| Formula | System | Theory | Remark | Initial-state gallium 1s core-electron binding energy minus its mean value in the film without defects [eV] | Initial-state ΔBE(Ga 1s) vs. the same atom without the defect [eV] |
|---|---|---|---|---|---|
| amorphous InGaZnO4 (cooled at 270 K/ps) | Ga atom (bonded to 4 O; 3.72 Å from the defect) at an O vacancy holding two H (charge 0; as two H on metals; the missing O was bonded to 2 In, 1 Ga and 1 Zn; nearest metals Ga at 1.8 Å, In at 2.2 Å, In at 2.3 Å, Zn at 2.3 Å and In at 3.6 Å) | r²SCAN | not checked against measurements; a learned potential made the glass; with the core hole its sign may differ | -0.07 | 0.01 |